Computed values

DFT (r2SCAN) gives scheelite lutetium vanadate (+1.5% [001]/[100] shear strain) an avg. NN distance rNN of 1.823 Å, a shortest V nearest-neighbour distance of 1.727 Å and a distance from V to its farthest first-shell neighbor of 1.731 Å.

DFT-PBEsol gives TiMn2Pt [P4/mmm] (↑↑↓↓ spin order) an avg. NN distance rNN of 2.649 Å.

DFT (r2SCAN) predicts that vanadium(III) nitride (VN) [I4/mmm] (in the unit cell of MnN) has an avg. NN distance rNN of 2.075 Å and a mean distance d_avg of the 6 nearest atoms from the V site of 2.097 Å.

DFT-PBEsol gives Sc2V3Fe [P63/mmc] (in the unit cell of Sc2Mn3Fe) an avg. NN distance rNN of 2.522 Å and a mean distance d_avg of the 6 nearest atoms from the V site of 2.404 Å.

DFT (r2SCAN) predicts that CdS [I-4m2] (on the lattice of MnS) has an avg. NN distance rNN of 2.400 Å and a mean distance d_avg of the 4 nearest atoms from the Cd site of 2.400 Å.

r2SCAN+rVV10 gives Zr2Hf2PtSe10 [P3m1] (uniaxial ε_[11-20] = +1.5%, ε⊥ = 0) an avg. NN distance rNN of 2.645 Å, a shortest Se nearest-neighbour distance of 2.522 Å and a distance from Se to its farthest first-shell neighbor of 2.698 Å.

DFT (r2SCAN) predicts that In3Al5As3Sb5 [R3m] (in the unit cell of Ga3Al5As3Sb5) has an avg. NN distance rNN of 2.544 Å and a mean distance d_avg of the 4 nearest atoms from the In site of 2.661 Å.

DFT-PBEsol predicts that MoTe2F [R-3m] (in the unit cell of CrTe2F) has an avg. NN distance rNN of 2.327 Å and a mean distance d_avg of the 6 nearest atoms from the Mo site of 2.682 Å.

DFT (r2SCAN) gives PdInSb4 [P4/mmm] (in the unit cell of PdAgSb4) an avg. NN distance rNN of 2.849 Å and a mean distance d_avg of the 8 nearest atoms from the In site of 3.015 Å.

DFT (r2SCAN) predicts that Au5AgSb [P4/mmm] (-4.5% biaxial strain in the (100) plane, other dimensions held) has an avg. NN distance rNN of 2.770 Å, a shortest Sb nearest-neighbour distance of 2.743 Å and a distance from Sb to its farthest first-shell neighbor of 2.765 Å.

hybrid DFT (HSE06) gives Cu4Zr2Te5S [Cm] ((001) in-plane biaxial strain of +4.5%, no out-of-plane cell relaxation) an avg. NN distance rNN of 2.565 Å, a shortest S nearest-neighbour distance of 2.280 Å and a distance from S to its farthest first-shell neighbor of 3.095 Å.

r2SCAN+D3(BJ) gives Nb2Te9 [C2/c] (in the unit cell of V2Te9) an avg. NN distance rNN of 2.767 Å and a mean distance d_avg of the 9 nearest atoms from the Nb site of 2.881 Å.

DFT (r2SCAN) gives NaC9H7O7 [P-1] (uniaxial ε_[001] = -1.5%, ε⊥ = 0) an avg. NN distance rNN of 1.193 Å and a shortest O nearest-neighbour distance of 0.972 Å.

DFT-PBEsol predicts that KGeVCl6 [C2] (spins up-up-down-down) has an avg. NN distance rNN of 2.475 Å.

DFT (r2SCAN) gives dimanganese boride (Mn2B) [Fddd] ((100) in-plane biaxial strain of +3%, no out-of-plane cell relaxation) an avg. NN distance rNN of 2.139 Å, a shortest B nearest-neighbour distance of 2.091 Å and a distance from B to its farthest first-shell neighbor of 2.199 Å.

rev-vdW-DF2 predicts that vanadium(IV) selenide (VSe2) [P63mc] (in the unit cell of TaSe2) has an avg. NN distance rNN of 2.533 Å and a mean distance d_avg of the 6 nearest atoms from the V site of 2.534 Å.

DFT-PBEsol predicts that manganese aluminum (MnAl) [P4/mmm] (uniaxial ε_[110] = +3%, ε⊥ = 0) has an avg. NN distance rNN of 2.578 Å, a shortest Mn nearest-neighbour distance of 2.578 Å and a distance from Mn to its farthest first-shell neighbor of 2.774 Å.

DFT (r2SCAN) gives an ultrathin sheet of zirconium(IV) telluride (ZrTe2) an avg. NN distance rNN of 2.915 Å, a separation of the outermost nuclei along the surface normal of 3.526 Å, a cell parameter a of 4.021 Å and a mean distance d_avg of the 3 nearest atoms from the Te site of 2.915 Å.

r2SCAN+D3(BJ) gives Ge2Sn3S6Se4 [P3m1] (in the unit cell of Ti2Sn3S6Se4) an avg. NN distance rNN of 2.553 Å and a mean distance d_avg of the 6 nearest atoms from the Ge site of 2.521 Å.

DFT (r2SCAN) predicts that BaZn2Si [P63/mmc] (in the unit cell of BaLi2Si) has an avg. NN distance rNN of 2.871 Å and a mean distance d_avg of the 7 nearest atoms from the Zn site of 2.921 Å.

DFT (r2SCAN) gives Na3AuTe2 [I4132] (in the unit cell of Ag3AuTe2) an avg. NN distance rNN of 2.766 Å and a mean distance d_avg of the 10 nearest atoms from the Na site of 3.085 Å.

DFT (r2SCAN) gives NiCuAsO [P4/nmm] (in the unit cell of PdCuAsO) an avg. NN distance rNN of 2.153 Å and a mean distance d_avg of the 8 nearest atoms from the Ni site of 2.546 Å.

hybrid DFT (HSE06) gives K2CaBr4 [I4/mmm] (in the unit cell of Rb2CaBr4) an avg. NN distance rNN of 2.990 Å and a mean distance d_avg of the 9 nearest atoms from the K site of 3.839 Å.

DFT-PBEsol predicts that Sc5PdAl4 [P4/mmm] (in the unit cell of Sc5PdGa4) has an avg. NN distance rNN of 2.853 Å and a mean first-shell distance at the Al site of 2.990 Å.